With HSE06 + SOC, we obtain for electrons in the conduction band of Au2Ba4AsP (P2/m) a S at carrier concentration 1e+18 cm⁻³ and T = 300 K of -434 uV/K, a S at carrier concentration 1e+19 cm⁻³ and T = 300 K of -247 uV/K, a S at carrier concentration 1e+20 cm⁻³ and T = 300 K of -97 uV/K and a S at carrier concentration 1e+21 cm⁻³ and T = 300 K of -28 uV/K.
With HSE06 + SOC, we obtain for electrons in the conduction band of SnBe2SiAs4 (I-4) a S at carrier concentration 1e+18 cm⁻³ and T = 300 K of -355 uV/K, a S at carrier concentration 1e+19 cm⁻³ and T = 300 K of -173 uV/K, a S at carrier concentration 1e+20 cm⁻³ and T = 300 K of -64 uV/K and a S at carrier concentration 1e+21 cm⁻³ and T = 300 K of -41 uV/K.
Calculations on valence-band holes in lithium lanthanum vanadium oxide LiLa2VO6 (P-1) with r²SCAN + SOC yield a S at carrier concentration 1e+18 cm⁻³ and T = 300 K of 725 uV/K, a S at carrier concentration 1e+19 cm⁻³ and T = 300 K of 527 uV/K, a S at carrier concentration 1e+20 cm⁻³ and T = 300 K of 331 uV/K and a S at carrier concentration 1e+21 cm⁻³ and T = 300 K of 149 uV/K.
With HSE06 + SOC, we obtain for valence-band holes in chalcopyrite silver aluminum selenide a S at carrier concentration 1e+18 cm⁻³ and T = 300 K of 537 uV/K, a S at carrier concentration 1e+19 cm⁻³ and T = 300 K of 345 uV/K, a S at carrier concentration 1e+20 cm⁻³ and T = 300 K of 192 uV/K and a S at carrier concentration 1e+21 cm⁻³ and T = 300 K of 96 uV/K.
Calculations on electrons in the conduction band of rocksalt cadmium selenide with HSE06 + SOC yield a S at carrier concentration 1e+18 cm⁻³ and T = 300 K of -368 uV/K, a S at carrier concentration 1e+19 cm⁻³ and T = 300 K of -189 uV/K and a S at carrier concentration 1e+20 cm⁻³ and T = 300 K of -56 uV/K.
With r²SCAN + SOC, we obtain for electrons in the conduction band of InSiTe3 (C2/m) (remark: The undoped crystal's own electrons and holes change the coefficient by 10 μV/K or more up to 10¹⁸ per cm³ at 600 K and up to 10¹⁹ at 900 K, and the second set's often at heavier doping and lower temperature too. Those values hang on the gap, and on giving electrons and holes the same relaxation time. r2SCAN usually makes a gap too narrow. HSE06 gives these bands a gap of 0.91 eV) a S at carrier concentration 1e+18 cm⁻³ and T = 300 K of -497 uV/K, a S at carrier concentration 1e+19 cm⁻³ and T = 300 K of -302 uV/K, a S at carrier concentration 1e+20 cm⁻³ and T = 300 K of -132 uV/K and a S at carrier concentration 1e+21 cm⁻³ and T = 300 K of -45 uV/K.
Calculations on valence-band holes in CuYSrSe2S (Cmcm) with r²SCAN + SOC yield a S at carrier concentration 1e+18 cm⁻³ and T = 300 K of 491 uV/K, a S at carrier concentration 1e+19 cm⁻³ and T = 300 K of 300 uV/K, a S at carrier concentration 1e+20 cm⁻³ and T = 300 K of 148 uV/K and a S at carrier concentration 1e+21 cm⁻³ and T = 300 K of 62 uV/K.
Calculations on holes in Be2TeSe (I-42d) with HSE06 + SOC yield a S at carrier concentration 1e+18 cm⁻³ and T = 300 K of 451 uV/K, a S at carrier concentration 1e+19 cm⁻³ and T = 300 K of 264 uV/K, a S at carrier concentration 1e+20 cm⁻³ and T = 300 K of 115 uV/K and a S at carrier concentration 1e+21 cm⁻³ and T = 300 K of 36 uV/K.